{"compound": "amorphous InGaZnO4 of low density (4.75 g/cm³)", "system": "O atom (bonded to 2 In and 1 Zn; 3.01 Å from the defect) at an O vacancy (charge +2; the missing O was bonded to 1 In and 2 Zn; nearest metals In at 2.3 Å, Zn at 2.5 Å, Zn at 2.8 Å, Ga at 3.2 Å and Ga at 3.4 Å)", "method": "HSE06 on r2SCAN geometries", "remark": "such values missed their lab check; a learned potential made the glass", "quadrupole coupling C_Q of ¹⁷O [MHz]": -4.60}